First-principles data

* amorphous InGaZnO_x (In/Ga/Zn molar ratio 1/1/2), O atom (bonded to 1 In and 3 Zn; 2.99 Å from the defect) at an O vacancy (charge +2; the missing O was bonded to 1 In and 3 Zn; nearest metals Zn at 2.0 Å, Zn at 2.0 Å, Zn at 2.3 Å, In at 2.4 Å and In at 3.3 Å): HSE06 on r2SCAN geometries (remark: such values missed their lab check; a learned potential made the glass; includes a lasting rearrangement of the glass; the sign means little, as η is near 1) quadrupole coupling C_Q of ¹⁷O 2.34 MHz
* bare RuAl(110), surface Ru atom (bonded to 6 Al and 4 Ru, and to S of the adsorbate; 0.2 Å above the adsorbate-free surface's top heavy atom) beside reacted SF6 (split into F3S (on Ru), 2 × F (on Al and Ru) and F (on Al)), coverage 1.00 per nm²: PBEsol ΔSCF on r2SCAN+rVV10 geometries (remark: its lab check passed, but had no case like this; its calibration, in a metal, may not carry over; other products may be lower) core-level Ru 3d5/2 binding energy (from the Fermi level, calibrated to one measured line) 279.43 eV
* a-Ga-Zn-O (cation ratio Ga:Zn = 5:1), O atom (bonded to 2 Ga and 1 Zn; 2.86 Å from the defect) at interstitial H (charge -1; as a hydroxyl; nearest metals Ga at 2.3 Å, Ga at 2.4 Å, Ga at 2.4 Å, Ga at 2.9 Å and Ga at 3.0 Å): HSE06 on r2SCAN geometries (remark: such values missed their lab check; a learned potential made the glass; metals trap two of the electrons, and in HSE06 such forms are almost never as stable as charge +1) quadrupole coupling C_Q of ¹⁷O 4.94 MHz
* a-Al2O3 with an OH site density of 7.2 sites/nm², reaction O-H* + AlMe2(OiPr) → O-AlMe(OiPr)* + CH4 (AlMe2(OiPr) = isopropoxodimethylaluminium) at a full inhibitor layer of acetylacetone (enol) (bound by Hacac + OH* → C5H7O2* + H2O; 3.6 per nm²), 1.11 nm² cell, gas at 10 Pa: transition-state theory on optB88-vdW//r2SCAN+rVV10 (remark: not checked against measurements; one patch of a glass that a learned potential made; the slab has a lower form; with estimated vibrations) Arrhenius activation energy of the reaction from the adsorbed state (250 °C) 1.60 eV, log10 of the rate constant of the reaction from the adsorbed state in s⁻¹ (250 °C) -2.4, log10 of the reverse rate constant in s⁻¹ (250 °C) -5.3, log10 of the reaction probability per collision (250 °C) -7.5
* amorphous InGaZnO4 of low density (5.24 g/cm³), O atom (bonded to 1 In and 2 Zn at 1.90 to 1.99 Å), defect-free, quenched sample 4: DFT-r2SCAN (remark: such values missed their lab check; a learned potential made the glass) quadrupole coupling C_Q of ¹⁷O 4.98 MHz, field-gradient asymmetry η 0.38
* HfO2:Gd (Pca2₁, 6.25% cation-site substitution, 1.56% of O sites vacant for charge balance), (001) film at +1% biaxial strain, one quasi-random Hf30Gd2O63 cell, single domain, axis 1 the long one and 3 along the polarization as counted from fluorite: r2SCAN+rVV10 clamped-ion piezoelectric constant e33 0.56 C/m², internal-strain part of the piezoelectric constant e33 -2.25 C/m², clamped-ion elastic constant C33 432 GPa
* a-In-Ga-O (cation ratio In:Ga = 1:1), Ga atom (neighbours O at 1.86, 1.88, 1.90, 1.98 and 1.98 Å; nearest metal Ga at 2.88 Å; 3.92 Å from the defect) at an O vacancy (charge +2; the missing O was bonded to 2 In and 1 Ga; nearest metals In at 2.1 Å, In at 2.7 Å, Ga at 3.0 Å, Ga at 3.1 Å and Ga at 3.2 Å): HSE06 on r2SCAN geometries (remark: such values missed their lab check; a learned potential made the glass; includes a lasting rearrangement of the glass) quadrupole coupling C_Q of ⁷¹Ga 11.8 MHz, field-gradient asymmetry η 0.81
* the aqueous conversion of [CeF2(H2O)6]⁺ (dodecahedral, doublet) to [CeF2(H2O)5]⁺ (pentagonal bipyramidal, doublet), balanced by liquid water: r2SCAN-D4/SMD//B3LYP-D4 with no outer waters (remark: not checked against measurements; Ce's f orbital was held fixed, which can move it by several kJ/mol) standard Gibbs energy change at 25 °C 5.4 kJ/mol
* reaction IrH(PF3)4(g) + 23/2 H2(g) → Ir(s) + 4 PH3(g) + 12 HF(g): rev-vdW-DF2 (remark: this method missed its lab check, putting depositions too far uphill) electronic reaction energy 7.60 eV, reaction free energy with each gas at 1 bar (200 °C) 4.73 eV, reaction free energy with each gas at 1 bar (300 °C) 3.98 eV, reaction free energy with each gas at 1 bar (400 °C) 3.25 eV
* the gas-phase reaction Rh(hfac)(cod) → Rh(cod) + hfac, cod: 1,5-cyclooctadiene, hfac: hexafluoroacetylacetonato: ωB97M-V//PBE0-D3(BJ) (remark: not checked against measurements) bond dissociation enthalpy at 298 K 457.0 kJ/mol, Gibbs energy of reaction at 298 K and 1 bar 388 kJ/mol, Gibbs energy of reaction at 500 K and 1 bar 338 kJ/mol, Gibbs energy of reaction at 700 K and 1 bar 289 kJ/mol
* diamond cubic Si (Fd-3m), Au on Si's site next to interstitial H, net spin 1 μB at charge -1 and 0 μB at charge -2: DFT-HSE06 (remark: the carrier changes its orbital on the way; such barriers missed their lab check, and real ones can be far lower) classical capture barrier from the configuration-coordinate curves (electron capture at charge -1) 0.00 eV, Marcus capture barrier (electron capture at charge -1) 0.00 eV, Marcus capture barrier (hole capture at charge -2) 1.35 eV
* amorphous SiO2 with 4.1 OH per nm², reaction O-H* + (O)2Hf(NEtMe)2* → (O)3Hf(NEtMe)* + HNEtMe (later ligand exchange; following O-H* + Hf(NEtMe)4 → O-Hf(NEtMe)3* + HNEtMe and then O-H* + O-Hf(NEtMe)3* → (O)2Hf(NEtMe)2* + HNEtMe; the grafted Hf is bonded to two O of the surface), 1.45 nm² cell: HSE06-D3(BJ)//r2SCAN+rVV10 (remark: not checked against measurements; may be largely strain; one patch of a glass that a learned potential made) reaction energy (to the separated products) 0.38 eV, reaction energy (to the adsorbed products, before desorption) -0.68 eV, desorption energy of the gaseous product 1.06 eV
* isolated neutral P–Ru diatomic system, lowest electronic state found, relative to the separate atoms: scalar-relativistic r2SCAN (remark: not checked against measurements) interaction energy (0.2 Å apart) 11792.7 eV, interaction energy (0.25 Å apart) 7223.6 eV, interaction energy (0.3 Å apart) 4751.0 eV, interaction energy (0.35 Å apart) 3309.7 eV, interaction energy (0.4 Å apart) 2348.0 eV, interaction energy (0.45 Å apart) 1674.5 eV
* amorphous InGaZnO_x (In/Ga/Zn molar ratio 2/1/2), O atom (bonded to 3 In and 1 Ga; to 2 In and 1 Ga without the defect; 3.73 Å from the defect) at interstitial H (charge -1; as H on metal; nearest metals Zn at 1.6 Å, Ga at 1.8 Å, In at 3.0 Å, Zn at 3.5 Å and In at 3.5 Å): DFT-r2SCAN (remark: not checked against measurements; a learned potential made the glass; usually not the lowest form at this charge; includes a lasting rearrangement of the glass; without the cell's charged background, about 0.2 eV higher per unit of positive charge; with the core hole its sign may differ) initial-state O 1s binding-energy shift (relative to its element's mean in the defect-free film) -0.30 eV, initial-state O 1s binding-energy shift (relative to the same atom without the defect) 0.16 eV
* gas-phase ion-pair formation e⁻ + GeCl4(NMe3) → GeCl4⁻ + NMe3⁺ + e⁻: B2GP-PLYP-D3(BJ)//ωB97X-D3(BJ) (remark: not checked against measurements) thermochemical threshold energy at 0 K 6.15 eV
* amorphous In-Ga-Zn oxide (In:Ga:Zn = 1:3:2), O atom (bonded to 1 In, 1 Ga and 1 Zn; 3.77 Å from the defect) at an O vacancy (charge 0; the missing O was bonded to 2 In, 1 Ga and 1 Zn; nearest metals In at 1.8 Å, In at 1.9 Å, Ga at 2.2 Å, Zn at 2.5 Å and Ga at 3.6 Å): LAK on r2SCAN geometries (remark: such values missed their lab check; a learned potential made the glass) quadrupole coupling C_Q of ¹⁷O 4.90 MHz
* amorphous InGaZnO_x (In/Ga/Zn molar ratio 5/1/6), In atom (bonded to 6 O at 2.07 to 2.30 Å), defect-free, quenched sample 1: LAK on r2SCAN geometries (remark: such values missed their lab check, which had only other elements; a learned potential made the glass) quadrupole coupling C_Q of ¹¹⁵In 196 MHz
* orthorhombic Ni2Si (Pnma, #62), Ni_Si–V_Si defect complex: DFT-r2SCAN (remark: this method missed its lab check on diffusion in compounds; uses lower magnetic states in which it wasn't relaxed) effective formation energy (stoichiometric crystal at 300 °C) 1.88 eV
* Cl substituting for Si at the coincidence interface of B20 CoSi(001) with Ta-terminated WC-type TaN(0001), one solute atom per 1.54 nm², matched at 8:21 surface cells, rotated by 0°, TaN strained by -0.5% and -1.5%: DFT-r2SCAN (remark: not checked against measurements; an idealized interface, with no sites tried inside the TaN; the host has moments that may be an artifact; the interface was relaxed in a higher electronic state) segregation energy from a substitutional site in bulk CoSi (negative if bound) (most stable site) -2.25 eV
* gas-phase dissociative electron attachment e⁻ + SiCl3(OMe) → SiCl2(OMe)⁻ + Cl: CCSD(T)//ωB97X-D3(BJ) (remark: not checked against measurements) thermochemical threshold energy at 0 K 2.27 eV
* bare Mo(110) surface versus an amorphous Si3N4 surface with 4.3 NH2 per nm² and 4.3 NH per nm², initial uptake of Mo(C6H6)2 with no inhibitor, precursor at 10 Pa: transition-state theory on rev-vdW-DF2//r2SCAN+rVV10 (no better than guessing on published processes) (remark: this method missed its lab check on sticking probabilities; first steps on ideal surfaces, not a film's selectivity; one patch of a glass that a learned potential made; the limits are for a further step that takes 1 s or no time; the slab has a lower form; this approach missed its lab check on selectivity; uptake on Mo(110) may be too high; uptake on Si3N4 may be too low) lower limit of log10 of the uptake rate on Mo(110) over that on Si3N4 (150 °C) 18.0, lower limit of log10 of the uptake rate on Mo(110) over that on Si3N4 (250 °C) 15.6, lower limit of log10 of the uptake rate on Mo(110) over that on Si3N4 (350 °C) 13.9, upper limit of log10 of the uptake rate on Mo(110) over that on Si3N4 (150 °C) 21.6, upper limit of log10 of the uptake rate on Mo(110) over that on Si3N4 (250 °C) 18.3, upper limit of log10 of the uptake rate on Mo(110) over that on Si3N4 (350 °C) 16.0
* O-terminated TiN(111) with 1 ML O on the sites of the next N layer and H on 1/3 of the O atoms, MoOF4 adsorbed, 0.93 nm² cell: optB88-vdW//r2SCAN+rVV10 (remark: not checked against measurements; crowded by its periodic images; the adsorbed molecule is an ion) molecular adsorption energy (negative if bound) -1.57 eV
* zero-bias MIM junction of FE Hf0.5Zr0.5O2(111) (Pca2_1) with Ru(0001) on both sides, 10 cation planes thick, ordered alloy, hcp Ru strained to fit the film, abrupt single-domain model, polarization counted from cubic fluorite: HSE06 band edges on the r2SCAN+rVV10 line-up (remark: this method missed its lab check) electron barrier (interface that the polarization points away from) 2.25 eV, electron barrier (interface that the polarization points toward) 2.48 eV, hole barrier (interface that the polarization points away from) 3.50 eV, hole barrier (interface that the polarization points toward) 3.26 eV
* 4H-SiC(0001), with one H on each top Si atom, after adsorbing 2.0 O per nm², 0.98 nm² cell: r2SCAN+rVV10 (remark: a rebuilt layer, which a real surface needn't reach; on the hexagonally stacked one of this polytype's two terraces) mean Bader charge before the modification (surface Si bonded to 1 O of the added atoms) 2.87 e, mean Bader charge after the modification (surface Si bonded to 1 O of the added atoms) 3.03 e, mean length of the intact back bonds to C before the modification (surface Si bonded to 1 O of the added atoms) 1.879 Å, mean length of the intact back bonds to C after the modification (surface Si bonded to 1 O of the added atoms) 1.871 Å
* first intermediate in the aqueous cleavage of the Ge-Si bond of Ge(SiH3)(OH)2-SiH3 (a cluster model of SiGe) by F⁻ with NH4⁺, 3 further explicit waters, etchant at 1 mol/L, its parts already together, associative path; at this point: adduct: ωB97M-V/SMD//B3LYP-D4 Ge-Si Wiberg bond order (bond to the leaving group) 0.94, intrinsic atomic orbital charge on the central Ge 0.88 e, intrinsic atomic orbital charge on the leaving Si 0.41 e, Ge-F Wiberg bond order (new bond) 0.24
* wurtzite Al0.67Sc0.33N with As on 4.17% of the anion sites, stress-free, one quasi-random Al32Sc16N46As2 cell, single domain: DFT-HSE06 (remark: not checked against measurements) elastic constant C11 300 GPa, elastic constant C12 144 GPa, elastic constant C13 117 GPa, elastic constant C33 239 GPa, elastic constant C44 93 GPa
* hexagonal AsLaPd (P63/mmc, #194), r2SCAN structure: DFT-HSE06 (remark: its Fermi surface is small, so slight doping could change this greatly) mean Fermi velocity 4.32 ×10⁵ m/s
* transition state of the gas-phase ligand exchange Ir(acac)(CO)2 + Al(C2H5)3 → Ir(C2H5)(CO)2 + Al(C2H5)2(acac), singlet path; acac: acetylacetonate: ωB97X-D3(BJ) Ir-O distance (breaking bond) 2.08 Å, Ir-O Mayer bond order (breaking bond) 0.50, Al-C distance (breaking bond) 2.04 Å, Al-C Mayer bond order (breaking bond) 0.80, Ir-C distance (forming bond) 2.58 Å, Ir-C Mayer bond order (forming bond) 0.21
* hydrogenated amorphous silicon carbonitride (SiCN:H) with 39% H (modelled as Si36N22C28H54), reaction Si-H + CH3OH → Si-OCH3 + H2 of one molecule with one Si-H bond, at one 1.49 Å bond picked as typical, with the attacked Si bonded to 1 H, 2 N and 1 C, and the leaving H to 1 Si: PBE0-D3(BJ) on r2SCAN+rVV10 geometries (remark: barely checked against measurements; the glass is a bond-switching model; probably about 0.2 eV too low, to judge by coupled cluster on molecules) transition-state energy (relative to the free gas and the empty glass) 1.52 eV, activation barrier (from the molecule's lowest state beside the bond) 2.08 eV
* amorphous MoO3 with 4.1 OH per nm² (a model of molybdenum's native oxide), reaction O-H* + Ru(acac)3 → O-Ru(acac)2* + Hacac (Ru(acac)3 = tris(acetylacetonato)ruthenium), 1.46 nm² cell, gas at 10 Pa: transition-state theory on HSE06-D3(BJ)//r2SCAN+rVV10 (remark: r2SCAN+rVV10 missed its lab check on sticking probabilities; an upper limit; from a constrained structure, not a true saddle; one patch of a glass that a learned potential made; with estimated vibrations) log10 of the reaction probability per collision (250 °C) -5.2
* orthorhombic SiTi (Pnma, #62), B interstitial (B_i), most stable site, B next to 2 Si and 4 Ti, B taken from B2H6 with release of H2: r2SCAN+rVV10 on rescaled r2SCAN geometries (remark: not checked against measurements) solution energy (without zero-point energy) 1.45 eV, solution energy (with zero-point energy from r2SCAN) 1.12 eV
* TiO2 in the rutile structure with La on 2 of the Ti sites and 1 O site left vacant in 8 formula units, lowest arrangement found, (110) film at -2% biaxial strain, space group P1: r2SCAN+rVV10 (remark: not checked against measurements; the rutile cell is probably only metastable; the rutile cell is partly reconstructed; for one orientation of the dopants) share of O in the valence band edge 0.97, share of Ti in the conduction band edge 0.89, share of O in the conduction band edge 0.10